Computed values

Formula  System  Theory  Remark  Electron affinity [eV]
GeSb2Se4  sheet  revTPSS  doubtful  4.70